Simulation summary

Al4TiO8 [C2/m] | the Bethe-Salpeter equation for an X-ray absorption spectrum (on r2SCAN's bands) (remark: at one of O's 4 sites) | cross-section at the first peak of the O K edge by the Bethe-Salpeter equation 1.85 Mb
Sc2AsTe [R-3m, no. 166] | r2SCAN+rVV10 | density 5.36 g/cm³ | energy above competing phases 38 meV/atom | cohesive energy 5.03 eV/atom | states at Fermi level 0.46 per eV per atom
HoFeCo [Imma] | r2SCAN+DMFT at 600 K with a fixed double counting, paramagnetic, from the conductivity under 0.5 eV | plasma energy of the conductivity under 0.5 eV by DMFT 4.24 eV
NiZn3 [I4/mmm] | DFT (r2SCAN) | shear modulus 37 GPa | Young's modulus 101 GPa
Ag2KAsO4 [I-42m, no. 121] | r2SCAN+rVV10 | density 5.46 g/cm³ | energy above competing phases -18 meV/atom | cohesive energy 3.87 eV/atom
Nb2HfC3 [I4/mmm, no. 139] | DFT (r2SCAN) | density 9.53 g/cm³ | energy above competing phases 20 meV/atom | states at Fermi level 0.31 per eV per atom
Ti2Cd3O7 [Cmc2_1, no. 36], temperature: 300 | Boltzmann equation in the hybrid HSE06 | mean lattice thermal conductivity at 300 K by the Boltzmann equation in HSE06 2.50 W/(m K) | lattice thermal conductivity in its worst direction at 300 K by the Boltzmann equation in HSE06 2.50 W/(m K) | ratio of the best direction's lattice thermal conductivity to the worst's at 300 K by the Boltzmann equation in HSE06 1.00 | mean width of the phonons, as a share of their frequency, at 300 K by the Boltzmann equation in HSE06 4.52 % | share of the lattice thermal conductivity that is tunnelling between modes at 300 K by the Boltzmann equation in HSE06 30.00 %
magnesium germanium diarsenide [I-42d, no. 122], temperature: 900, carriers: electrons, doping: 19 | DFT (r2SCAN) | rate at which polar phonons scatter electrons in the pure crystal at 900 K 54.3 per ps | electrons' deformation potential 5.6 eV | electronic permittivity, as AMSET was given it 9.9
half-Heusler BiPtSc | r2SCAN with spin-orbit coupling | inversion energy by r2SCAN (negative if inverted) -0.57 eV
ZrK2Se3 [Cmc2_1, no. 36] | r2SCAN's bands fitted to HSE06's (with spin-orbit coupling) | band gap of the bands used, in HSE06 with spin-orbit coupling 2.25 eV
Ga5P3Te3 [Cm] | DFT (r2SCAN) | density 5.00 g/cm³ | energy above competing phases 86 meV/atom | cohesive energy 3.22 eV/atom
Gd2GeO5 [P2_1/c, no. 14] | DFT (r2SCAN) | bulk modulus 114 GPa
SrMg2Ga2N4 [P4/m], (110) surface | DFT (r2SCAN) | surface energy 1.26 J/m²
MoCaN3 [C2/m, no. 12] | DFT (r2SCAN) | lattice thermal conductivity along a at 300 K by the Boltzmann equation in r2SCAN 4.96 W/(m K) | lattice thermal conductivity along b at 300 K by the Boltzmann equation in r2SCAN 9.88 W/(m K) | lattice thermal conductivity along c at 300 K by the Boltzmann equation in r2SCAN 6.63 W/(m K) | free path beyond which half of the heat is carried at 300 K by the Boltzmann equation in r2SCAN 24.8 nm | mean lattice thermal conductivity with one isotope of each element at 300 K by the Boltzmann equation in r2SCAN 7.20 W/(m K) | share of the heat-carrying phonons' scattering that is by four-phonon collisions at 300 K by the Boltzmann equation in r2SCAN 8.9 %
Sn2Mg2As3P [C2, no. 5] | DFT (r2SCAN) | volume 26.9 Å³ per atom
Hg2Cd2ZnSe5 [I-4m2] | r2SCAN+rVV10 | shear modulus 15 GPa | Young's modulus 42 GPa